Simulation summary

r2SCAN with half a core hole gives the mean spectrum of 32 random O atoms in amorphous oxide with a metal composition of In:Ga:Zn = 1:3:6 (defect-free, 1 eV broadening, energy scale calibrated to ZnO's measured peak) (remark: not checked against measurements; a learned potential made the glass) a height of the only peak in the O K-edge absorption cross-section of 1.06 Mb.
r2SCAN with half a core hole predicts that an O atom (neighbours In at 2.09 Å (which has 5 O), In at 2.19 Å (6 O), In at 2.28 Å (6 O), In at 2.34 Å (5 O); 2.37 Å from the defect) at an O vacancy (charge +2; the missing O was bonded to 3 In and 1 Zn; nearest metals Zn at 2.1 Å, In at 2.2 Å, In at 2.5 Å, In at 2.7 Å and Zn at 3.4 Å) in a-In-Zn-O (cation ratio In:Zn = 1:1) (1 eV broadening, energy scale calibrated to ZnO's measured peak) (remark: not checked against measurements; a learned potential made the glass) has a maximum cross-section σ_max of the 1st of 3 O K-edge absorption peaks of 1.22 Mb, an oxygen K-edge photoabsorption cross section at peak 2 of 3 of 0.86 Mb and an oxygen K-edge X-ray absorption cross section at peak 3 of 3 of 0.46 Mb.
r2SCAN with half a core hole predicts that an O atom (of a hydroxyl; neighbours Zn at 1.97 Å (which has 4 O), Zn at 2.07 Å (4 O), Zn at 2.15 Å (4 O); H at 1.006 Å; 1.01 Å from the defect) at interstitial H (charge +1; as a hydroxyl; nearest metals Zn at 2.4 Å, Zn at 2.5 Å, Zn at 2.6 Å, In at 2.7 Å and Zn at 2.8 Å) in amorphous In-Zn oxide (In:Zn = 1:3) (1 eV broadening, energy scale calibrated to ZnO's measured peak) (remark: not checked against measurements; a learned potential made the glass; includes a lasting rearrangement of the glass) has a height of the only peak in the O K-edge absorption cross-section of 1.49 Mb.
LAK with a full core hole on r2SCAN geometries gives an O atom (neighbours Zn at 1.96 Å (which has 4 O), Ga at 2.03 Å (5 O), In at 2.13 Å (5 O), In at 2.29 Å (6 O); 2.71 Å from the defect) at an O vacancy (charge +2; the missing O was bonded to 1 In, 1 Ga and 2 Zn; nearest metals Zn at 2.2 Å, Zn at 2.4 Å, In at 2.4 Å, Ga at 3.0 Å and In at 3.6 Å) in amorphous form of InGaZnO₄ (1 eV broadening, energy scale calibrated to ZnO's measured peak) (remark: not checked against measurements; a learned potential made the glass; includes a lasting rearrangement of the glass) a maximum cross-section σ_max of the 1st of 3 O K-edge absorption peaks of 1.08 Mb, an oxygen K-edge photoabsorption cross section at peak 2 of 3 of 0.51 Mb and an oxygen K-edge X-ray absorption cross section at peak 3 of 3 of 0.56 Mb.
r2SCAN with half a core hole predicts that an O atom (neighbours In at 2.07 Å (which has 5 O), In at 2.10 Å (5 O), In at 2.24 Å (6 O), In at 2.33 Å (6 O)) in amorphous In-Ga-Zn oxide (In:Ga:Zn = 3:1:1) (defect-free, quenched sample 1, 1 eV broadening, energy scale calibrated to ZnO's measured peak) (remark: not checked against measurements; a learned potential made the glass) has a maximum cross-section σ_max of the 1st of 3 O K-edge absorption peaks of 1.24 Mb, an oxygen K-edge photoabsorption cross section at peak 2 of 3 of 0.78 Mb and an oxygen K-edge X-ray absorption cross section at peak 3 of 3 of 0.66 Mb.
r2SCAN with half a core hole predicts that the mean spectrum of 8 random O atoms in amorphous oxide with a metal composition of In:Ga:Zn = 1:1:2 (defect-free, quenched sample 4, 1 eV broadening, energy scale calibrated to ZnO's measured peak) (remark: not checked against measurements; a learned potential made the glass) has a height of the only peak in the O K-edge absorption cross-section of 1.02 Mb.
LAK with a full core hole on r2SCAN geometries predicts that an O atom (neighbours Ga at 1.96 Å (which has 4 O), In at 2.11 Å (5 O), In at 2.16 Å (5 O), In at 2.65 Å (6 O); 1.96 Å from the defect) at an O vacancy (charge +2; the missing O was bonded to 3 In and 1 Ga; nearest metals In at 2.2 Å, In at 2.3 Å, In at 2.4 Å, Ga at 2.4 Å and In at 3.1 Å) in amorphous oxide with a metal composition of In:Ga:Zn = 4:1:1 (1 eV broadening, energy scale calibrated to ZnO's measured peak) (remark: not checked against measurements; a learned potential made the glass) has a maximum cross-section σ_max of the 1st of 3 O K-edge absorption peaks of 1.23 Mb, an oxygen K-edge photoabsorption cross section at peak 2 of 3 of 0.53 Mb and an oxygen K-edge X-ray absorption cross section at peak 3 of 3 of 0.48 Mb.
LAK with a full core hole on r2SCAN geometries gives an O atom (neighbours Ga at 1.88 Å (which has 3 O), In at 2.12 Å (6 O), In at 2.17 Å (6 O); 3.1 Å from the defect) at an O vacancy (charge 0; the missing O was bonded to 1 In and 2 Ga; nearest metals Ga at 1.5 Å, Ga at 1.6 Å, In at 2.3 Å, In at 3.5 Å and Ga at 3.6 Å) in a-In-Ga-O (cation ratio In:Ga = 1:1) (1 eV broadening, energy scale calibrated to ZnO's measured peak) (remark: not checked against measurements; a learned potential made the glass; includes a lasting rearrangement of the glass) a maximum cross-section σ_max of the 1st of 2 O K-edge absorption peaks of 0.99 Mb and an oxygen K-edge photoabsorption cross section at peak 2 of 2 of 0.62 Mb.
LAK with a full core hole on r2SCAN geometries gives an O atom (neighbours Ga at 1.94 Å (which has 5 O), Ga at 1.97 Å (4 O), Ga at 2.03 Å (6 O), Ga at 2.06 Å (5 O)) in amorphous form of Ga₂O₃ (defect-free, quenched sample 2, 1 eV broadening, energy scale calibrated to ZnO's measured peak) (remark: not checked against measurements; a learned potential made the glass) a maximum cross-section σ_max of the 1st of 2 O K-edge absorption peaks of 1.47 Mb and an oxygen K-edge photoabsorption cross section at peak 2 of 2 of 0.75 Mb.
r2SCAN with a full core hole predicts that an O atom (of a hydroxyl; neighbours Zn at 1.94 Å (which has 4 O), In at 2.13 Å (6 O), In at 2.31 Å (5 O); H at 1.046 Å; 1.05 Å from the defect) at interstitial H (charge +1; as a hydroxyl; nearest metals Zn at 2.3 Å, Zn at 2.4 Å, In at 2.6 Å, In at 2.6 Å and In at 2.8 Å) in amorphous In-Ga-Zn oxide (In:Ga:Zn = 3:1:2) (1 eV broadening, energy scale calibrated to ZnO's measured peak) (remark: not checked against measurements; a learned potential made the glass) has a maximum cross-section σ_max of the 1st of 2 O K-edge absorption peaks of 0.75 Mb and an oxygen K-edge photoabsorption cross section at peak 2 of 2 of 1.72 Mb.
r2SCAN with half a core hole gives an O atom (neighbours In at 2.06 Å (which has 4 O), In at 2.09 Å (6 O), Ga at 2.18 Å (5 O), In at 2.22 Å (5 O)) in a-In-Ga-O (cation ratio In:Ga = 3:1) (defect-free, quenched sample 2, 1 eV broadening, energy scale calibrated to ZnO's measured peak) (remark: not checked against measurements; a learned potential made the glass) a maximum cross-section σ_max of the 1st of 3 O K-edge absorption peaks of 1.02 Mb, an oxygen K-edge photoabsorption cross section at peak 2 of 3 of 0.84 Mb and an oxygen K-edge X-ray absorption cross section at peak 3 of 3 of 0.82 Mb.
r2SCAN with half a core hole predicts that an O atom (neighbours Ga at 1.94 Å (which has 5 O), Zn at 2.00 Å (4 O), Zn at 2.11 Å (5 O), In at 2.11 Å (5 O)) in amorphous oxide with a metal composition of In:Ga:Zn = 1:1:4 (defect-free, quenched sample 1, 1 eV broadening, energy scale calibrated to ZnO's measured peak) (remark: not checked against measurements; a learned potential made the glass) has a maximum cross-section σ_max of the 1st of 2 O K-edge absorption peaks of 1.07 Mb and an oxygen K-edge photoabsorption cross section at peak 2 of 2 of 0.94 Mb.